Calculated properties

formula, symmetry, case, functional, result
trigonal Pb2Ge5Si5, P3m1, "+1.6% biaxial strain in (0001), no Poisson relaxation", MACE-MPA-0 (machine-learned potential), "energy relative to the unstrained cell 5.377 meV/atom; mean in-plane stress, positive in tension 2.094 GPa"
gray selenium (Se), -, "-3.6% biaxial strain in (10-10), no Poisson relaxation", vdW-DF-cx, "energy relative to the unstrained cell 23.51 meV/atom; mean in-plane stress, positive in tension -4.664 GPa"
hexagonal Ga2SeS, P-6m2, "under uniaxial strain of -2.4% in the [1-100] direction, other dimensions fixed", MACE-MPA-0+D3(BJ) (machine-learned potential), "energy relative to the unstrained cell 4.740 meV/atom; uniaxial stress, positive in tension -2.752 GPa"
monoclinic Ga4Al4N5P3, Pm, [001] axis strained uniaxially by -0.75%, MACE-MPA-0 (machine-learned potential), "energy relative to the unstrained cell 0.388 meV/atom; uniaxial stress, positive in tension -1.171 GPa"
orthorhombic Pt2GeSi, Pmma, +2% isotropic strain within the (001) plane, PET-OMAD-S (machine-learned potential), "energy relative to the unstrained cell 9.788 meV/atom; mean in-plane stress, positive in tension 5.044 GPa"
trigonal Cd4Hg2SSe5, P3m1, "+1.6% biaxial strain in (11-20), no Poisson relaxation", GGA-PBE, "energy relative to the unstrained cell 4.155 meV/atom; mean in-plane stress, positive in tension 1.502 GPa"
Zn2SiO4 phase II, -, -3% isotropic strain within the (001) plane, rigid-ion Morse (force field), "energy relative to the unstrained cell 5.294 meV/atom; mean in-plane stress, positive in tension -2.214 GPa"
trigonal Hg4SSeTe2, P3m1, [0001] axis strained uniaxially by +2.4%, Stillinger-Weber (force field), "energy relative to the unstrained cell 2.857 meV/atom; uniaxial stress, positive in tension 1.288 GPa"
alpha-Zn3P2, P42/nmc, +1.5% biaxial strain in the (100) plane, GGA-PBEsol, "energy relative to the unstrained cell 3.529 meV/atom; mean in-plane stress, positive in tension 2.193 GPa"
hexagonal WPb2, P6_222, +2% isotropic strain within the (0001) plane, EAM (force field), "energy relative to the unstrained cell 11.26 meV/atom; mean in-plane stress, positive in tension 3.345 GPa"
HfSn2Se6, -, "free-standing 2D crystal, ε_biax = -0.75% in plane", GGA-PBEsol, "energy relative to the unstrained cell 1.316 meV/atom; mean in-plane stress, positive in tension -0.604 N/m"
wurtzite AlAs, P63mc, "-3% biaxial strain in the (10-10) plane, other dimensions held", GGA-PBE, "energy relative to the unstrained cell 23.21 meV/atom; mean in-plane stress, positive in tension -5.559 GPa"
tetragonal CdZnO2, P-4m2, sheared by +4.5% between the [110] and [001] axes, PET-OMAD-S (machine-learned potential), energy relative to the unstrained cell 3.314 meV/atom; shear stress 1.667 GPa
ZrTiS2Se2, -, "free-standing 2D crystal, uniaxial strain of +2% in the sheet plane, transverse to the shortest primitive vector, no Poisson relaxation", GFN1-xTB (tight binding), "energy relative to the unstrained cell 2.154 meV/atom; uniaxial stress, positive in tension 0.885 N/m"
tetragonal LaMnFeGe2, I-4m2, [110] axis strained uniaxially by +3%, MACE-MPA-0 (machine-learned potential), "energy relative to the unstrained cell 4.628 meV/atom; uniaxial stress, positive in tension 2.557 GPa"
trigonal ZrS2, P-3m1, -2.25% isotropic strain within the (0001) plane, PET-OMat-S+D3(BJ) (machine-learned potential), "energy relative to the unstrained cell 10.65 meV/atom; mean in-plane stress, positive in tension -3.728 GPa"